Relaxed structures from a DFT study of these cases, among others:
- a bilayer of GaSe-type GaInS2 (S-In-Ga-S from the bottom) on SnSe2 in AbC AccA stacking; sites lettered from the bottom, anions in capitals, strained to a common lattice
- a bilayer of GaSe-type GaInS2 (S-In-Ga-S from the bottom) on SnSe2 in AbC BaaB stacking; sites lettered from the bottom, anions in capitals, strained to a common lattice
- a bilayer of GaSe-type GaInS2 (S-In-Ga-S from the bottom) on SnSe2 midway between AbC AccA and AbC BaaB stacking; sites lettered from the bottom, anions in capitals, strained to a common lattice
- a bilayer of GaSe-type GaInS2 (S-In-Ga-S from the bottom) on SnSe2 in AbC CbbC stacking; sites lettered from the bottom, anions in capitals, strained to a common lattice
- a bilayer of GaSe-type GaInS2 (S-In-Ga-S from the bottom) on SnSe2 sliding from AbC AccA to AbC BaaB stacking; sites lettered from the bottom, anions in capitals, strained to a common lattice
- a bilayer of GaSe-type GaInS2 (S-In-Ga-S from the bottom) on SnSe2 with its upper layer shifted 1/6 of the cell's long diagonal from AbC CbbC stacking; sites lettered from the bottom, anions in capitals, strained to a common lattice
- a bilayer of GaSe-type GaInS2 (S-In-Ga-S from the bottom) on SnSe2 with its upper layer shifted 5/12 of the cell's long diagonal from AbC CbbC stacking; sites lettered from the bottom, anions in capitals, strained to a common lattice
- a bilayer of GaSe-type GaInS2 (S-In-Ga-S from the bottom) on SnSe2 with its upper layer shifted 7/12 of the cell's long diagonal from AbC CbbC stacking; sites lettered from the bottom, anions in capitals, strained to a common lattice

They can include metastable forms, forms that only their symmetry keeps from distorting, and reference structures, such as a clean host or a free molecule. Many lattices were held, and may come from another functional.

A free-standing sheet (1 Ga, 1 In, 2 S, 2 Se and 1 Sn atoms), relaxed in r2SCAN+rVV10:
7
Lattice="3.2554 -1.8795 0 3.2554 1.8795 0 0 0 26" pbc="T T F"
Se 0 0 7.067
Sn 2.17 0 8.665
Se 4.341 0 10.265
S 4.341 0 14.055
In 2.17 0 15.29
Ga 2.17 0 17.911
S 4.341 0 18.911

A free-standing sheet (1 Ga, 1 In, 2 S, 2 Se and 1 Sn atoms), relaxed in r2SCAN+rVV10 with the layers' lateral shift held:
7
Lattice="3.2554 -1.8795 0 3.2554 1.8795 0 0 0 26" pbc="T T F"
Se 0.007 0 7.217
Sn 2.174 0 8.815
Se 4.33 0 10.415
S 5.445 0 13.922
In 3.272 0 15.157
Ga 3.237 0 17.777
S 5.408 0 18.778

A free-standing sheet (1 Ga, 1 In, 2 S, 2 Se and 1 Sn atoms), relaxed in r2SCAN+rVV10:
7
Lattice="3.2554 -1.8795 0 3.2554 1.8795 0 0 0 26" pbc="T T F"
Se 0 0 7.385
Sn 2.17 0 8.982
Se 4.341 0 10.581
S 0 0 13.727
In 4.341 0 14.963
Ga 4.341 0 17.584
S 0 0 18.585

A free-standing sheet (1 Ga, 1 In, 2 S, 2 Se and 1 Sn atoms), relaxed in r2SCAN+rVV10 with the layers' lateral shift held:
7
Lattice="3.2554 -1.8795 0 3.2554 1.8795 0 0 0 26" pbc="T T F"
Se 6.506 0 7.363
Sn 2.167 0 8.96
Se 4.349 0 10.559
S 0.535 0 13.762
In 4.876 0 14.998
Ga 4.89 0 17.619
S 0.55 0 18.619

A free-standing sheet (1 Ga, 1 In, 2 S, 2 Se and 1 Sn atoms), relaxed in r2SCAN+rVV10 with the layers' lateral shift held:
7
Lattice="3.2554 -1.8795 0 3.2554 1.8795 0 0 0 26" pbc="T T F"
Se 6.507 0 7.334
Sn 2.168 0 8.932
Se 4.346 0 10.531
S 1.083 0 13.79
In 5.422 0 15.025
Ga 5.429 0 17.646
S 1.088 0 18.646

A free-standing sheet (1 Ga, 1 In, 2 S, 2 Se and 1 Sn atoms), relaxed in r2SCAN+rVV10 with the layers' lateral shift held:
7
Lattice="3.2554 -1.8795 0 3.2554 1.8795 0 0 0 26" pbc="T T F"
Se 0 0 7.355
Sn 2.17 0 8.952
Se 4.341 0 10.551
S 1.632 0 13.769
In 5.97 0 15.004
Ga 5.965 0 17.625
S 1.624 0 18.625

A free-standing sheet (1 Ga, 1 In, 2 S, 2 Se and 1 Sn atoms), relaxed in r2SCAN+rVV10:
7
Lattice="3.2554 -1.8795 0 3.2554 1.8795 0 0 0 26" pbc="T T F"
Se 0 0 7.382
Sn 2.17 0 8.979
Se 4.341 0 10.578
S 2.17 0 13.73
In 0 0 14.965
Ga 0 0 17.586
S 2.17 0 18.586

A free-standing sheet (1 Ga, 1 In, 2 S, 2 Se and 1 Sn atoms), relaxed in r2SCAN+rVV10 with the layers' lateral shift held:
7
Lattice="3.2554 -1.8795 0 3.2554 1.8795 0 0 0 26" pbc="T T F"
Se 6.507 0 7.209
Sn 2.168 0 8.807
Se 4.347 0 10.407
S 3.242 0 13.928
In 1.076 0 15.163
Ga 1.096 0 17.783
S 3.267 0 18.784

A free-standing sheet (1 Ga, 1 In, 2 S, 2 Se and 1 Sn atoms), relaxed in rev-vdW-DF2:
7
Lattice="3.2762 -1.8915 0 3.2762 1.8915 0 0 0 26" pbc="T T F"
Se 0 0 7.081
Sn 2.184 0 8.703
Se 4.368 0 10.329
S 4.368 0 14.007
In 2.184 0 15.259
Ga 2.184 0 17.895
S 4.368 0 18.913

A free-standing sheet (1 Ga, 1 In, 2 S, 2 Se and 1 Sn atoms), relaxed in rev-vdW-DF2 with the layers' lateral shift held:
7
Lattice="3.2762 -1.8915 0 3.2762 1.8915 0 0 0 26" pbc="T T F"
Se 0.009 0 7.225
Sn 2.189 0 8.848
Se 4.354 0 10.472
S 5.48 0 13.877
In 3.292 0 15.13
Ga 3.259 0 17.766
S 5.443 0 18.784

A free-standing sheet (1 Ga, 1 In, 2 S, 2 Se and 1 Sn atoms), relaxed in rev-vdW-DF2:
7
Lattice="3.2762 -1.8915 0 3.2762 1.8915 0 0 0 26" pbc="T T F"
Se 0 0 7.387
Sn 2.184 0 9.008
Se 4.368 0 10.63
S 0 0 13.685
In 4.368 0 14.94
Ga 4.368 0 17.577
S 0 0 18.595

A free-standing sheet (1 Ga, 1 In, 2 S, 2 Se and 1 Sn atoms), relaxed in rev-vdW-DF2 with the layers' lateral shift held:
7
Lattice="3.2762 -1.8915 0 3.2762 1.8915 0 0 0 26" pbc="T T F"
Se 6.546 0 7.371
Sn 2.181 0 8.992
Se 4.378 0 10.615
S 0.536 0 13.716
In 4.905 0 14.97
Ga 4.924 0 17.607
S 0.555 0 18.625

A free-standing sheet (1 Ga, 1 In, 2 S, 2 Se and 1 Sn atoms), relaxed in rev-vdW-DF2 with the layers' lateral shift held:
7
Lattice="3.2762 -1.8915 0 3.2762 1.8915 0 0 0 26" pbc="T T F"
Se 6.547 0 7.346
Sn 2.182 0 8.968
Se 4.376 0 10.591
S 1.088 0 13.741
In 5.455 0 14.995
Ga 5.465 0 17.631
S 1.096 0 18.649

A free-standing sheet (1 Ga, 1 In, 2 S, 2 Se and 1 Sn atoms), relaxed in rev-vdW-DF2 with the layers' lateral shift held:
7
Lattice="3.2762 -1.8915 0 3.2762 1.8915 0 0 0 26" pbc="T T F"
Se 6.552 0 7.368
Sn 2.184 0 8.989
Se 4.369 0 10.612
S 1.644 0 13.72
In 6.009 0 14.972
Ga 6.003 0 17.609
S 1.634 0 18.627

A free-standing sheet (1 Ga, 1 In, 2 S, 2 Se and 1 Sn atoms), relaxed in rev-vdW-DF2:
7
Lattice="3.2762 -1.8915 0 3.2762 1.8915 0 0 0 26" pbc="T T F"
Se 0 0 7.394
Sn 2.184 0 9.015
Se 4.368 0 10.638
S 2.184 0 13.682
In 0 0 14.934
Ga 0 0 17.571
S 2.184 0 18.589

A free-standing sheet (1 Ga, 1 In, 2 S, 2 Se and 1 Sn atoms), relaxed in rev-vdW-DF2 with the layers' lateral shift held:
7
Lattice="3.2762 -1.8915 0 3.2762 1.8915 0 0 0 26" pbc="T T F"
Se 6.548 0 7.209
Sn 2.181 0 8.831
Se 4.376 0 10.456
S 3.26 0 13.889
In 1.08 0 15.142
Ga 1.106 0 17.779
S 3.29 0 18.797

A free-standing sheet (1 Ga, 1 In, 2 S, 2 Se and 1 Sn atoms), relaxed in optB86b-vdW:
7
Lattice="3.2683 -1.887 0 3.2683 1.887 0 0 0 26" pbc="T T F"
Se 0 0 7.081
Sn 2.179 0 8.704
Se 4.358 0 10.33
S 4.358 0 14.005
In 2.179 0 15.262
Ga 2.179 0 17.893
S 4.358 0 18.914

A free-standing sheet (1 Ga, 1 In, 2 S, 2 Se and 1 Sn atoms), relaxed in optB86b-vdW with the layers' lateral shift held:
7
Lattice="3.2683 -1.887 0 3.2683 1.887 0 0 0 26" pbc="T T F"
Se 0.009 0 7.223
Sn 2.184 0 8.846
Se 4.344 0 10.472
S 5.467 0 13.878
In 3.285 0 15.134
Ga 3.25 0 17.766
S 5.429 0 18.786

A free-standing sheet (1 Ga, 1 In, 2 S, 2 Se and 1 Sn atoms), relaxed in optB86b-vdW:
7
Lattice="3.2683 -1.887 0 3.2683 1.887 0 0 0 26" pbc="T T F"
Se 0 0 7.384
Sn 2.179 0 9.007
Se 4.358 0 10.63
S 0 0 13.686
In 4.358 0 14.945
Ga 4.358 0 17.577
S 0 0 18.598

A free-standing sheet (1 Ga, 1 In, 2 S, 2 Se and 1 Sn atoms), relaxed in optB86b-vdW with the layers' lateral shift held:
7
Lattice="3.2683 -1.887 0 3.2683 1.887 0 0 0 26" pbc="T T F"
Se 6.53 0 7.367
Sn 2.176 0 8.989
Se 4.367 0 10.613
S 0.535 0 13.718
In 4.893 0 14.976
Ga 4.912 0 17.608
S 0.554 0 18.629

A free-standing sheet (1 Ga, 1 In, 2 S, 2 Se and 1 Sn atoms), relaxed in optB86b-vdW with the layers' lateral shift held:
7
Lattice="3.2683 -1.887 0 3.2683 1.887 0 0 0 26" pbc="T T F"
Se 6.531 0 7.34
Sn 2.177 0 8.963
Se 4.365 0 10.587
S 1.086 0 13.745
In 5.442 0 15.002
Ga 5.452 0 17.634
S 1.094 0 18.654

A free-standing sheet (1 Ga, 1 In, 2 S, 2 Se and 1 Sn atoms), relaxed in optB86b-vdW with the layers' lateral shift held:
7
Lattice="3.2683 -1.887 0 3.2683 1.887 0 0 0 26" pbc="T T F"
Se 6.536 0 7.362
Sn 2.179 0 8.984
Se 4.359 0 10.608
S 1.64 0 13.723
In 5.995 0 14.98
Ga 5.988 0 17.612
S 1.63 0 18.632

A free-standing sheet (1 Ga, 1 In, 2 S, 2 Se and 1 Sn atoms), relaxed in optB86b-vdW:
7
Lattice="3.2683 -1.887 0 3.2683 1.887 0 0 0 26" pbc="T T F"
Se 0 0 7.387
Sn 2.179 0 9.009
Se 4.358 0 10.633
S 2.179 0 13.686
In 0 0 14.943
Ga 0 0 17.575
S 2.179 0 18.595

A free-standing sheet (1 Ga, 1 In, 2 S, 2 Se and 1 Sn atoms), relaxed in optB86b-vdW with the layers' lateral shift held:
7
Lattice="3.2683 -1.887 0 3.2683 1.887 0 0 0 26" pbc="T T F"
Se 6.532 0 7.21
Sn 2.176 0 8.833
Se 4.366 0 10.459
S 3.251 0 13.887
In 1.077 0 15.144
Ga 1.104 0 17.775
S 3.283 0 18.796

A free-standing sheet (1 Ga, 1 In, 2 S, 2 Se and 1 Sn atoms), relaxed in LDA:
7
Lattice="3.2147 -1.856 0 3.2147 1.856 0 0 0 26" pbc="T T F"
Se 0 0 7.175
Sn 2.143 0 8.778
Se 4.286 0 10.385
S 4.286 0 13.999
In 2.143 0 15.241
Ga 2.143 0 17.824
S 4.286 0 18.828

A free-standing sheet (1 Ga, 1 In, 2 S, 2 Se and 1 Sn atoms), relaxed in LDA with the layers' lateral shift held:
7
Lattice="3.2147 -1.856 0 3.2147 1.856 0 0 0 26" pbc="T T F"
Se 0.006 0 7.326
Sn 2.147 0 8.928
Se 4.277 0 10.535
S 5.37 0 13.865
In 3.225 0 15.108
Ga 3.204 0 17.692
S 5.347 0 18.695

A free-standing sheet (1 Ga, 1 In, 2 S, 2 Se and 1 Sn atoms), relaxed in LDA:
7
Lattice="3.2147 -1.856 0 3.2147 1.856 0 0 0 26" pbc="T T F"
Se 0 0 7.524
Sn 2.143 0 9.127
Se 4.286 0 10.732
S 0 0 13.647
In 4.286 0 14.893
Ga 4.286 0 17.478
S 0 0 18.482

A free-standing sheet (1 Ga, 1 In, 2 S, 2 Se and 1 Sn atoms), relaxed in LDA with the layers' lateral shift held:
7
Lattice="3.2147 -1.856 0 3.2147 1.856 0 0 0 26" pbc="T T F"
Se 6.423 0 7.498
Sn 2.14 0 9.1
Se 4.296 0 10.706
S 0.527 0 13.685
In 4.814 0 14.93
Ga 4.83 0 17.515
S 0.544 0 18.519

A free-standing sheet (1 Ga, 1 In, 2 S, 2 Se and 1 Sn atoms), relaxed in LDA with the layers' lateral shift held:
7
Lattice="3.2147 -1.856 0 3.2147 1.856 0 0 0 26" pbc="T T F"
Se 6.424 0 7.468
Sn 2.141 0 9.07
Se 4.295 0 10.677
S 1.067 0 13.714
In 5.352 0 14.958
Ga 5.363 0 17.542
S 1.076 0 18.546

A free-standing sheet (1 Ga, 1 In, 2 S, 2 Se and 1 Sn atoms), relaxed in LDA with the layers' lateral shift held:
7
Lattice="3.2147 -1.856 0 3.2147 1.856 0 0 0 26" pbc="T T F"
Se 6.427 0 7.492
Sn 2.143 0 9.094
Se 4.289 0 10.7
S 1.61 0 13.691
In 5.894 0 14.935
Ga 5.892 0 17.519
S 1.606 0 18.523

A free-standing sheet (1 Ga, 1 In, 2 S, 2 Se and 1 Sn atoms), relaxed in LDA:
7
Lattice="3.2147 -1.856 0 3.2147 1.856 0 0 0 26" pbc="T T F"
Se 0 0 7.531
Sn 2.143 0 9.132
Se 4.286 0 10.738
S 2.143 0 13.645
In 0 0 14.888
Ga 0 0 17.473
S 2.143 0 18.476

A free-standing sheet (1 Ga, 1 In, 2 S, 2 Se and 1 Sn atoms), relaxed in LDA with the layers' lateral shift held:
7
Lattice="3.2147 -1.856 0 3.2147 1.856 0 0 0 26" pbc="T T F"
Se 6.427 0 7.311
Sn 2.141 0 8.914
Se 4.291 0 10.521
S 3.206 0 13.876
In 1.066 0 15.119
Ga 1.078 0 17.702
S 3.222 0 18.706

A free-standing sheet (1 Ga, 1 In, 2 S, 2 Se and 1 Sn atoms), relaxed in r2SCAN+rVV10 with the layers' lateral shift held:
7
Lattice="3.2554 -1.8795 0 3.2554 1.8795 0 0 0 26" pbc="T T F"
Se 3.253 1.873 7.283
Sn 2.169 -0.003 8.881
Se 4.345 0.01 10.48
S 1.08 0.455 13.845
In 5.42 0.459 15.081
Ga 5.432 0.483 17.701
S 1.09 0.483 18.702
